DFT results

| Formula | Symmetry | System | Functional | Result |
|---|---|---|---|---|
| Ti2AlN | P6_3/mmc | oxygen interstitial defect, O at its preferred site, with 3 Al and 2 Ti in its coordination shell | DFT (r2SCAN) | shortest O-Al interatomic distance 1.90 angstrom; shortest O-Ti interatomic distance 2.15 angstrom; distance between the O atom and the closest Al site of the perfect lattice 1.72 angstrom |
| RuAl | Pm-3m | interstitial O paired with Si substituting for Al, CsCl-type, 108 sites, 1.74 Å separation, no host atom shared as a neighbour, O surrounded by 1 Al and 4 Ru | DFT (r2SCAN) | shortest O-Al interatomic distance 1.93 angstrom |